Simulation summary

DFT (PBEsol) run on Al6Re (space group Cmcm), off-center Cl on Al's site, the 8f Al site (remark: not checked against measurements; a lower pair with a displaced host atom isn't counted; only metastable, as the same atoms are lower as a pair) finished: ΔEf relative to the most stable Cl site (Al-rich limit set by E_f = 0 for a native defect) = 1.16 eV, ΔEf relative to the most stable Cl site (Re-rich limit set by E_f = 0 for a native defect) = 0.02 eV, E_f − E_f,min for Cl sites at mid-range chemical potentials = 0.24 eV